According to DFT (r2SCAN), C incorporated on the O sublattice in alpha-aluminum(III) oxide in R-3c, rhombohedral (charge +2) (remark: such values missed their lab check) has an initial-state O 1s binding-energy shift from the perfect crystal (one atom 1.9 Å from the defect's centre) of 2.77 eV, an initial-state O 1s binding-energy shift from the perfect crystal (one atom 2.0 Å from the defect's centre) of 2.73 eV, an initial-state O 1s binding-energy shift from the perfect crystal (one atom 2.6 Å from the defect's centre, the lower in value of 2 sorts there) of 0.80 eV, an initial-state O 1s binding-energy shift from the perfect crystal (one atom 2.6 Å from the defect's centre, the higher in value of 2 sorts there) of 0.98 eV, an initial-state O 1s binding-energy shift from the perfect crystal (one atom 2.8 Å from the defect's centre, the 3rd highest in value of 3 sorts there) of 0.38 eV and an initial-state O 1s binding-energy shift from the perfect crystal (one atom 2.8 Å from the defect's centre, the 2nd highest in value of 3 sorts there) of 0.49 eV.
At the DFT (r2SCAN) level, a pair made of the Si vacancy and interstitial H in hafnium(IV) silicate in I41/amd, tetragonal (charge -3) (remark: such values missed their lab check) shows an initial-state O 1s binding-energy shift from the perfect crystal (mean over 2 atoms 3.3 Å from the defect's centre) of -0.90 eV, an initial-state Si 2p binding-energy shift from the perfect crystal (one atom 3.4 Å from the defect's centre) of -0.77 eV, an initial-state O 1s binding-energy shift from the perfect crystal (one atom 3.4 Å from the defect's centre) of -0.87 eV and an initial-state O 1s binding-energy shift from the perfect crystal (one atom 3.7 Å from the defect's centre) of -0.90 eV.
According to DFT (r2SCAN), Sn incorporated on the Hf sublattice in monoclinic hafnium(IV) oxide in P21/c, monoclinic (charge 0) (remark: such values missed their lab check) has an initial-state O 1s binding-energy shift from the perfect crystal (mean over 2 atoms 2.0 Å from the defect's centre) of 0.11 eV, an initial-state O 1s binding-energy shift from the perfect crystal (one atom 2.1 Å from the defect's centre, the 3rd highest in value of 3 sorts there) of 0.01 eV, an initial-state O 1s binding-energy shift from the perfect crystal (one atom 2.1 Å from the defect's centre, the 2nd highest in value of 3 sorts there) of 0.07 eV, an initial-state O 1s binding-energy shift from the perfect crystal (one atom 2.1 Å from the defect's centre, the highest in value of 3 sorts there) of 0.21 eV, an initial-state O 1s binding-energy shift from the perfect crystal (one atom 2.2 Å from the defect's centre) of 0.12 eV and an initial-state O 1s binding-energy shift from the perfect crystal (one atom 2.4 Å from the defect's centre) of -0.22 eV.
At the DFT (r2SCAN) level, a pair made of Sn incorporated on the Ga sublattice and the O vacancy in indium gallium zinc oxide in P2/m, monoclinic (Ga and Zn ordered in rows, charge +1, on the O site with 2 Ga at 1.88 to 2.15 Å and 2 Zn at 1.97 Å) (remark: such values missed their lab check) shows an initial-state O 1s binding-energy shift from the perfect crystal (one atom 2.3 Å from the defect's centre) of 0.75 eV, an initial-state O 1s binding-energy shift from the perfect crystal (one atom 2.5 Å from the defect's centre) of 0.34 eV, an initial-state O 1s binding-energy shift from the perfect crystal (mean over 2 atoms 2.6 Å from the defect's centre) of 0.41 eV, an initial-state O 1s binding-energy shift from the perfect crystal (mean over 2 atoms 3.0 Å from the defect's centre) of 0.86 eV, an initial-state O 1s binding-energy shift from the perfect crystal (mean over 2 atoms 3.2 Å from the defect's centre) of 0.40 eV and an initial-state O 1s binding-energy shift from the perfect crystal (mean over 2 atoms 3.4 Å from the defect's centre) of 0.38 eV.